Simulation summary

We ran r2SCAN on InKCs$_2$I$_6$ in Fm-3m (+2.4% biaxial strain in the (001) plane, other dimensions held) and found that its m$_e$* is 0.39 m_0.

When SnTiMg$_2$O$_6$ in R3 (-3.6% biaxial strain in the (10-10) plane, other dimensions held) is calculated with LDA+U, the m$_e$* is 0.74 m_0.

We ran PBE on BaAl2HfO6 in R3 and found that its m$_e$* is 0.43 m_0.

We ran r2SCAN+D3(BJ) on AlBNP in P-6m2 (on the lattice of GaBNP) and found that its m$_e$* is 0.24 m_0.

When LuYO$_3$ in P3m1 is calculated with revTPSS, the m$_e$* is 0.44 m_0.

When ordered In$_{0.375}$Al$_{0.625}$N in P3m1 is calculated with PBEsol, the m$_e$* is 0.19 m_0.

When vacancy-ordered double perovskite TiCs$_2$Cl$_6$ is calculated with PW91, the m$_e$* is 3.43 m_0.

We ran LDA on MoSeTe in P-6m2 (+2.25% biaxial strain in the (0001) plane, other dimensions held) (remark: doubtful: the gap is so narrow that the bands may be inverted) and found that its m$_e$* is 0.62 m_0.

When Ca$_3$SeTe$_2$ in P-6m2 is calculated with PBEsol+D3(BJ), the m$_e$* is 0.45 m_0.

When ordered In$_{0.25}$Ga$_{0.5}$Al$_{0.25}$P in Pm (+2% uniaxial strain along [001]) is calculated with rSCAN (remark: doubtful), the m$_e$* is 0.34 m_0.

When Bi2FeAlO6 in R3 is calculated with vdW-DF-C09 (remark: doubtful), the m$_e$* is 4.91 m_0.

We ran PBEsol on InY$_3$N$_4$ in I4/mmm and found that its m$_e$* is 0.27 m_0.

We ran PBEsol on YScIn2O6 in R3 and found that its m$_e$* is 0.33 m_0.

When GaB5N3P3 in Amm2 is calculated with r2SCAN+rVV10, the m$_e$* is 0.23 m_0.

We ran PBEsol+D3(BJ) on Li$_6$NCl$_3$ in I4/m and found that its m$_e$* is 0.41 m_0.

When Si5Ge3 in P-43m (-1.2% biaxial strain in the (111) plane) is calculated with GLLB-SC, the m$_e$* is 0.32 m_0.